Calculated properties

the reaction Al(CH3)2* + RhCl(CO)2* → Al(CH3)2Cl* + Rh(CO)2* on Rh(100)
functional: harmonic transition-state theory on optB88-vdW//rev-vdW-DF2
remark: the same calculation in rev-vdW-DF2 missed its lab check on barriers
log10 of the forward rate constant in s⁻¹ (200 °C, per site at unit coverages): 8.0
log10 of the forward rate constant in s⁻¹ (300 °C, per site at unit coverages): 8.6
log10 of the forward rate constant in s⁻¹ (400 °C, per site at unit coverages): 9.1
log10 of the backward rate constant in s⁻¹ (300 °C, per site at unit coverages): 6.8